Calculated properties

Formula  Space group  System  Functional  Remark  Result
Pt3CoFe2  No. 10  -  DFT (PBEsol)  -  electronic density of states near the Fermi level (within about 0.2 eV) 0.848 states/eV per atom; spin polarization near the Fermi level -53.24 %; Voigt–Reuss–Hill shear modulus 109.8 GPa; E_VRH 285.1 GPa; maximum local spin moment 2.941 μ_B; Poisson's ratio (Hill) 0.298
GdPt2In  P63/mmc  (10-10) surface, 11.8 Å film  MACE-MPA-0 (machine-learned potential)  -  surface energy 1.5 J/m^2
TeSe2  -  2D sheet  hybrid DFT (HSE06)  -  theoretical width of the largest electronic gap close to EF 0.921 eV; theoretical HOMO-LUMO energy gap ΔEHL 0.921 eV
Ti2MgO4  No. 141  Mn dopant on a Ti site, 1 in 8  hybrid DFT (HSE06)  doubtful: the cell isn't fully relaxed  energy of substitution 1.5 eV
In4NAs3  P21  -  DFT (PBEsol)  -  lattice parameter a 7.093 Å; b-axis lattice constant 7.050 Å; lattice constant c 7.113 Å
Pb5SSe2Te2 (0 1 0) surface  No. 107  9.3 Å film  HISS  doubtful: it includes the strain energy of another functional's geometry  surface energy 0.2 J/m^2
tavorite-type NiLiSO4F  -  -  DFT (r2SCAN)  -  maximum local spin moment 1.731 μ_B
Cu2ZnSnS4  I-42m  Mn substituting for Sn, 1 in 4  DFT (r2SCAN)  -  theoretical width of the largest electronic gap close to EF 0.244 eV; theoretical HOMO-LUMO energy gap ΔEHL 0.000 eV